First-principles data

rev-vdW-DF2//r2SCAN+rVV10 predicts that the reaction O-H* + HfCp(NMe2)3 → O-Hf(C5H5)(NMe2)2* + HNMe2 (HfCp(NMe2)3 = (cyclopentadienyl)tris(dimethylamido)hafnium) at a full inhibitor layer of bis(dimethylamino)dimethylsilane (bound by SiMe2(NMe2)2 + H* → SiC4H12N* + C2H7N; 2.1 per nm²), less one molecule per cell, on a-SiO2 slab with 4.1 surface OH per nm² (A = 1.45 nm² per cell) (remark: not checked against measurements; one patch of a glass that a learned potential made; the reference layer relaxed to a lower form; the slab has a lower form) has an apparent activation energy relative to the separated reactants of -0.58 eV, an activation energy from the adsorbed state of 0.22 eV, a change in transition-state energy due to the inhibitor (inhibited − uninhibited, most favorable site on each) of 0.88 eV, an energy of the adsorbed products relative to the separated reactants of -1.61 eV and a ΔE, separated reactants → separated products of -1.22 eV.
optB88-vdW//r2SCAN+rVV10 gives the reaction Ru(tmm)(CO)3 → Ru(tmm)(CO)3* (between the inhibitors; Ru(tmm)(CO)3 = tricarbonyl(trimethylenemethane)ruthenium) at a full inhibitor layer of ethanol (bound by EtOH → C2H5O* + ½ H2; 6.7 per nm²), less one molecule per cell, on clean W(110) surface (A = 1.48 nm² per cell) (remark: not checked against measurements; a structure isn't fully relaxed; the inhibitors move aside, over an unknown barrier; the reference layer relaxed to a lower form; the top may be a constrained point on the way into the layer) an apparent activation energy relative to the separated reactants of 1.20 eV and an activation energy from the adsorbed state of 1.60 eV.
r2SCAN+rVV10 predicts that the reaction Ru(EtCp)(dmpd) → C14H19Ru* + H* (by C-H scission; Ru(EtCp)(dmpd) = (2,4-dimethylpentadienyl)(ethylcyclopentadienyl)ruthenium) at a full inhibitor layer of (dimethylamino)trimethylsilane (bound by SiMe3(NMe2) → SiC5H14N* + ½ H2; 1.9 per nm²) on bare Ru(0001) (1.57 nm² cell) (remark: not checked against measurements; the inhibitors move aside, over an unknown barrier) has an apparent activation energy relative to the separated reactants of 0.40 eV, an activation energy from the adsorbed state of 1.10 eV, a change in transition-state energy due to the inhibitor (inhibited − uninhibited, most favorable site on each) of 2.05 eV and an energy of the adsorbed products relative to the separated reactants of -1.01 eV.
r2SCAN+rVV10 gives the reaction N-H* + HfI4 → N-HfI3* + HI at a full inhibitor layer of acetic acid (bound by AcOH + NH2* → C2H3O2* + NH3; 4.3 per nm²), less one molecule per cell, on amorphous Si3N4 surface with 4.3 NH2 nm⁻² and 4.3 NH nm⁻² (A = 1.16 nm² per cell) (remark: not checked against measurements; its edge-sharing tetrahedra may be unusually reactive; one patch of a glass that a learned potential made; the slab has a lower form) an apparent activation energy relative to the separated reactants of -0.14 eV, an activation energy from the adsorbed state of 1.70 eV, a change in transition-state energy due to the inhibitor (inhibited − uninhibited, most favorable site on each) of 1.20 eV and a ΔE, separated reactants → separated products of -0.59 eV.
optB88-vdW//r2SCAN+rVV10 predicts that the reaction O-[C3H9Si]* + Hf(NMe2)4 → O-Hf(NMe2)3* + [C3H9Si]NMe2 (Hf(NMe2)4 = tetrakis(dimethylamido)hafnium) at a full inhibitor layer of (dimethylamino)trimethylsilane (bound by SiMe3(NMe2) + H* → SiC3H9* + C2H7N; 2.5 per nm²) on a-HfO2 slab with 6.7 surface OH per nm² (A = 1.19 nm² per cell) (remark: not checked against measurements; an unconfirmed saddle; one patch of a glass that a learned potential made; other bonds change too) has an apparent activation energy relative to the separated reactants of 0.70 eV and an activation energy from the adsorbed state of 1.92 eV.
rev-vdW-DF2//r2SCAN+rVV10 gives the reaction Ru(tmm)(CO)3 → Ru(tmm)(CO)2* + CO* (with further changes of bonds; Ru(tmm)(CO)3 = tricarbonyl(trimethylenemethane)ruthenium) on clean NiSi(010) facet (space group No. 62 in the Pnma setting, shortest lattice vector b) (A = 1.13 nm² per cell) (remark: r2SCAN+rVV10 missed its lab check on barriers; the slab has a lower form) an apparent activation energy relative to the separated reactants of -1.15 eV.
HSE06-D3(BJ)//r2SCAN+rVV10 predicts that the reaction O-[C4H12NSi]* + WF6 → O-WF5* + [C4H12NSi]F at a full inhibitor layer of bis(dimethylamino)dimethylsilane (bound by SiMe2(NMe2)2 + H* → SiC4H12N* + C2H7N; 1.8 per nm²) on a-Al2O3 slab with 7.2 surface OH per nm² (A = 1.11 nm² per cell) (remark: not checked against measurements; an unconfirmed saddle; one patch of a glass that a learned potential made; the slab has a lower form) has an apparent activation energy relative to the separated reactants of 0.98 eV and an activation energy from the adsorbed state of 1.39 eV.
r2SCAN+rVV10 predicts that the reaction SiH3CH3(g) → SiH2CH3* + H* (dissociative adsorption) at the two atoms of one dimer (bare Si and bare Si) on clean 2×1-reconstructed Si(001) surface with one As impurity just beneath the reaction site (A = 2.36 nm² per surface cell) (remark: this method missed its lab check on barriers) has a TS energy vs. separated reactants of -0.18 eV and a reverse barrier of 2.01 eV.
rev-vdW-DF2//r2SCAN+rVV10 predicts that the reaction [CHO2]* + Ru(tmm)(CO)3 → [CHO2]Ru(tmm)(CO)2* + CO (Ru(tmm)(CO)3 = tricarbonyl(trimethylenemethane)ruthenium) at a full inhibitor layer of HCOOH (bound by HCOOH → CHO2* + ½ H2; 5.6 per nm²), less one molecule per cell, on bare (100) face of TiN (A = 1.78 nm² per cell) (remark: not checked against measurements) has an apparent activation energy relative to the separated reactants of 1.12 eV, an activation energy from the adsorbed state of 1.96 eV, an energy of the adsorbed products relative to the separated reactants of 0.80 eV and a ΔE, separated reactants → separated products of 1.30 eV.
PBE0-D3(BJ) on r2SCAN+rVV10 geometries predicts that the reaction C=C + H2O → C(OH)-CH of one molecule with one C=C bond in hydrogenated amorphous carbon (a-C:H, 36 at.% H, C96H54 cell) (at one 1.34 Å bond picked as typical, with the attacked C bonded to 1 H and 2 C, and the double bond's other C to 3 C at angles of 117° and 126° to the bond) (remark: barely checked against measurements; the glass is a bond-switching model; probably about 0.2 eV too low, to judge by coupled cluster on molecules) has an E(TS) − E(free molecule) − E(empty glass) of 2.84 eV and an E_act with respect to the molecule's most favorable state next to the bond of 2.53 eV.
rev-vdW-DF2 on r2SCAN+rVV10 geometries gives the reaction Hf-O + HCl → Hf-Cl + H-O of one molecule with one Hf-O bond in HfSiO4 with an amorphous structure (one typical site with d(Hf–O) = 2.16 Å, CN(attacked Hf) = 7 O, CN(leaving O) = 1 Si + 2 Hf, angles at O = 91° and 137° to this bond) (remark: barely checked against measurements; a learned potential made the glass; probably about 0.2 eV too low, to judge by coupled cluster on molecules; the search is unsure in glasses with a metal; the attacked bond doesn't fully break) an E(TS) − E(free molecule) − E(empty glass) of 0.57 eV and an E_act with respect to the molecule's most favorable state next to the bond of 0.41 eV.
r2SCAN on r2SCAN+rVV10 geometries gives the reaction Si-N + H2O → Si-OH + H-N of one molecule with one Si-N bond in Si4O5N2 with an amorphous structure (typical-bond average, N = 3) (remark: barely checked against measurements; a learned potential made the glass; probably about 0.2 eV too low, to judge by coupled cluster on molecules; at some sites the attacked bond doesn't fully break; at some sites a higher saddle may lie on the way) an E(TS) − E(free molecule) − E(empty glass) of 1.57 eV.